Computed values

* one H₂S molecule on free-standing nanoporous graphene (one C6 ring removed, 6 edge atoms each passivated by one H): transition-state theory on HSE06-D3(BJ) on r²SCAN+rVV10 geometries (remark: not checked against measurements; rough, by a factor of ten or more; no tunnelling) log10(k/s⁻¹) for crossing the permeation barrier, per pore, from the gas at 1 bar and 25 °C -47.5, log10(k/s⁻¹) for crossing the permeation barrier, per pore, from the gas at 1 bar and 400 °C -18.8